Simulation summary

TaMo2WS8 (Imm2, #44); r²SCAN+D3(BJ); atomic volume: 18.2 Å3/atom
HfRuGa5 (P4/mmm, #123), Ti incorporated on the Hf sublattice, site fraction 1/4; DFT-r2SCAN; electronic density of states near the Fermi level (within about 0.4 eV): 0.354 states/eV per atom
Ag3Al (P-6m2), (11-20) surface, 7.2 Å film; DFT-HSE06 (remark: doubtful: it includes the strain energy of another functional's geometry); surface energy per unit area: 0.93 J/m²
MgY2Te4 (C2/m, #12), (010)-oriented surface, d_slab = 4.3 Å; DFT-r2SCAN; conduction band minimum below the vacuum level: 3.66 eV
Ca5GaGe2 (I4/mcm, #140), Si incorporated on the Ga sublattice, site fraction 1/4; DFT (LDA) (remark: doubtful: the average over energy may be far from the value at the Fermi level itself, and can even change the other way); electronic density of states near the Fermi level (within about 0.4 eV): 0.594 states/eV per atom
MgZnO2 (P-4m2, #115), (100)-oriented surface, d_slab = 4.9 Å; PBEsol+D3(BJ); conduction band minimum below the vacuum level: 3.55 eV
BaEu3Ti4O10 (I4/mmm); DFT-r2SCAN; enthalpy of formation: -3.16 eV per atom
La2RuNi3Si4 (P-4m2, #115); MACE-MPA-0 (machine-learned potential); elastic stiffness c44: 65.08 GPa; Poisson's ratio ν_H in the Hill approximation: 0.287
Pt5Cu7 (Cmmm, #65); DFT-PBEsol; atomic volume: 13.1 Å3/atom
Fe2CoB2 (P4/mbm, #127), (101)-oriented surface, d_slab = 5.0 Å; DFT-PBEsol; mean NN distance: 1.950 Å; distance between the top and bottom atomic planes of the slab: 4.361 Å; min. internuclear distance: 1.785 Å
Y4AgAl3 (P4/mmm, #123), (110)-oriented surface, d_slab = 10.0 Å; r²SCAN+SOC; workfunction: 3.33 eV
MgYPt2 (Fm-3m, #225), neutral Y vacancy, supercell of 32 atoms; r²SCAN+D3(BJ)+SOC; electronic density of states near the Fermi level (within about 0.4 eV): 0.404 states/eV per atom